Simulation summary

compound; space group; case; theory; computed electronic band gap [eV]
(001) NbAu₂ surface; I4/mmm; 18.1 Å thick; r2SCAN+SOC; 0.00
CaZn2GaAl; I-4m2; (100) surface, 10.1 Å film; HSE06; 0.00
(100) Sr₂PtZn surface; P2₁/m; 11.5 Å thick; HSE06; 0.00
La2AgSn2; -; (100) film, about 8 Å thick (on the ordered crystal's own axes), with Y for the outermost La; LDA; 0.00